Simulation summary

monoclinic ZrO2 (P21/c), Ir on Zr's site, charge -2, spin 1/2, about C1 symmetry, nucleus: Zr with 7 O at 2.06 to 2.29 Å and 1 Ir at 2.83 Å, 2.83 Å from the atom with the most spin | PBEsol on HSE06 geometries (remark: hardly checked against measurements for such a metal; this charge is never the stable one; the isotropic part lacks core polarization) | Zr-91 spin-dipolar hyperfine constant A_dip (A∥ = A_iso + 2A_dip): 0.50 MHz
β-Ga₂O₃, lithium atom occupying a gallium lattice site next to a zirconium atom occupying a gallium lattice site, charge +1, spin 1, on the Ga site with 4 O at a mean 1.84 Å and the Ga site with 6 O at a mean 2.00 Å, about C1 symmetry, nucleus: Zr with 6 O at 2.03 to 2.17 Å, part of the defect, 4.85 Å from the atom with the most spin | PBEsol on HSE06 geometries (remark: the isotropic part lacks core polarization) | Zr-91 spin-dipolar hyperfine constant A_dip (A∥ = A_iso + 2A_dip): -0.05 MHz
quartz (SiO₂) (#154), tin atom occupying a silicon lattice site next to a zirconium atom occupying a silicon lattice site, charge +1, spin 1/2, about C1 symmetry, nucleus: Zr with 6 O at 1.89 to 2.74 Å, part of the defect, 2.33 Å from the atom with the most spin | DD-PBE0 on HSE06 geometries (remark: the isotropic part lacks core polarization) | Zr-91 spin-dipolar hyperfine constant A_dip (A∥ = A_iso + 2A_dip): 0.23 MHz
HfZrO₄ (#7), scandium atom occupying a hafnium lattice site next to a tantalum atom occupying a hafnium lattice site, polar orthorhombic phase, Hf and Zr in alternate (001) planes, charge -1, spin 1/2, about C1 symmetry, nucleus: Zr with 7 O at 2.04 to 2.26 Å, 3.44 Å from the atom with the most spin | r²SCAN on HSE06 geometries (remark: hardly checked against measurements for such a metal; the isotropic part lacks core polarization; in a test radical the isotropic part was over 25% off the all-electron value) | Zr-91 spin-dipolar hyperfine constant A_dip (A∥ = A_iso + 2A_dip): -0.65 MHz
A-type La₂O₃, zirconium atom occupying a lanthanum lattice site, charge 0, spin 1/2, about Cs symmetry, nucleus: Zr with 5 O at 2.06 to 2.17 Å, part of the defect and with the most spin | PBEsol on HSE06 geometries (remark: hardly checked against measurements for such a metal; this charge is never the stable one; the orbital term is left out, and may be large; the isotropic part lacks core polarization) | Zr-91 spin-dipolar hyperfine constant A_dip (A∥ = A_iso + 2A_dip): -6.65 MHz
baddeleyite-type HfO₂, zirconium atom occupying a hafnium lattice site next to a missing oxygen atom, charge +1, spin 1/2, on the O site with 3 Hf at a mean 2.08 Å, about C1 symmetry, nucleus: Zr with 6 O at 2.03 to 2.24 Å, part of the defect and with the most spin | r²SCAN on HSE06 geometries (remark: the isotropic part lacks core polarization; in a test radical the isotropic part was over 25% off the all-electron value) | Zr-91 spin-dipolar hyperfine constant A_dip (A∥ = A_iso + 2A_dip): -14.1 MHz
ZrSiO4 (I41/amd), vacancy of O next to a vacancy of Si, charge -1, spin 1/2, about C1 symmetry, nucleus: Zr with 8 O at 2.00 to 2.40 Å, 2.15 Å from the atom with the most spin | hybrid DFT (HSE06) (remark: this charge is never the stable one; the isotropic part lacks core polarization) | Zr-91 spin-dipolar hyperfine constant A_dip (A∥ = A_iso + 2A_dip): -1.99 MHz
cubic In₂O₃, magnesium atom occupying an indium lattice site next to a zirconium atom occupying an indium lattice site, charge +1, spin 1/2, on the In site with 6 O at a mean 2.18 Å and the In site with 6 O at a mean 2.19 Å, about C1 symmetry, nucleus: Zr with 6 O at 2.05 to 2.20 Å, part of the defect, 4.98 Å from the atom with the most spin | DD-PBE0 on HSE06 geometries (remark: the isotropic part lacks core polarization) | Zr-91 spin-dipolar hyperfine constant A_dip (A∥ = A_iso + 2A_dip): -0.10 MHz